transition-state theory on rev-vdW-DF2//r2SCAN+rVV10 gives tris(acetylacetonato)iridium adsorbed on clean TiN(100) (1.78 nm² cell) (remark: not checked against measurements; the adsorbed molecule has a nearly broken bond) an Arrhenius activation energy of molecular desorption at 250 °C of 3.09 eV, a log10 of the molecular desorption rate constant in s⁻¹ at 150 °C of -14.9, a log10 of the molecular desorption rate constant in s⁻¹ at 250 °C of -7.8, a log10 of the molecular desorption rate constant in s⁻¹ at 350 °C of -3.1 and a log10 of the molecular desorption rate constant in s⁻¹ at 450 °C of 0.3. optB88-vdW//r2SCAN+rVV10 gives the reaction Cu(hfac)2 → Cu(hfac)* + hfac* (Cu(hfac)2 = bis(hexafluoroacetylacetonato)copper) at a full inhibitor layer of aniline (bound by aniline → C6H6N* + ½ H2; 5.4 per nm²), less one molecule per cell, on bare copper(111) (1.48 nm² cell) (remark: not checked against measurements; a lower path may exist; crowded by its periodic images; from a constrained structure, not a true saddle; other bonds change too) a transition-state energy relative to the adsorbed state of 5.27 eV. transition-state theory on ωB97M-V//r2SCAN+rVV10 gives the reaction [C4H9S]* + HfCl4 → Cl* + [C4H9S]HfCl3 at a full inhibitor layer of butanethiol (bound by BuSH + OH* → C4H9S* + H2O; 3.8 per nm²), less one molecule per cell, on hydroxylated monoclinic HfO2(-111), with 2.3 terminal OH and 2.3 bridging OH per nm² (1.31 nm² cell, gas at 10 Pa) (remark: not checked against measurements; no saddle was found; the adsorbed product is only the whole precursor, with a bridging ligand; the products lie above the transition state; with estimated vibrations) a lg(r$_{net}$ / s⁻¹) per site, competing pathways excluded, T = 150 °C of -12.7, a lg(r$_{net}$ / s⁻¹) per site, competing pathways excluded, T = 250 °C of -6.3 and a lg(r$_{net}$ / s⁻¹) per site, competing pathways excluded, T = 350 °C of -1.9. RPBE//r2SCAN+rVV10 gives the reaction C4H7O* + H2 → butanal + H* at a full inhibitor layer of butanal (bound by butanal → C4H7O* + ½ H2; 6.1 per nm²) on bare cobalt(0001) (1.47 nm² cell) (remark: r2SCAN+rVV10 missed its lab check on layers' densities and losses; a higher saddle may lie on the way; the reference surface relaxed to a lower form; the surface rearranged as it relaxed) an apparent activation energy relative to the separated reactants of 0.47 eV.